Simulation summary

Task: estimate the DFT (r2SCAN) result for a Zn atom (bonded to 3 O and 1 H; to 4 O without the defect; 1.97 Å from the defect) at an O vacancy holding one H (charge -1; as H on metal; the missing O was bonded to 1 In, 1 Ga and 2 Zn; nearest metals Ga at 1.9 Å, In at 2.2 Å, Zn at 2.2 Å, Zn at 2.7 Å and Zn at 3.6 Å) in InGaZnO₄ quenched into the amorphous state at 270 K ps⁻¹ (remark: not checked against measurements; a learned potential made the glass; it may ionize in a larger cell; metals trap two of the electrons, and in HSE06 such forms are almost never as stable as charge +1; without the cell's charged background, about 0.2 eV higher per unit of positive charge; with the core hole its sign may differ).
Answer: initial-state Zn 1s binding energy relative to the average for zinc in the defect-free film 0.44 eV and ΔE_B(Zn 1s, initial state) with respect to the same site in the defect-free cell 0.57 eV